DFT results

According to DFT (r2SCAN), Sm3Ga (Pm-3m) has a temperature coefficient of resistivity at 300 K of 0.34 % per K, a specific electrical resistance at 77 K of 24 μΩ cm, a 8 nm wire resistivity at 300 K along the best of three axes of 110 μΩ cm, an electronic mean free path λ at T = 300 K weighted by contribution to the current of 1.4 nm, a τ_Drude (300 K) of 2.9 fs and a κe (Wiedemann–Franz, 300 K) of 7.1 W m-1 K-1.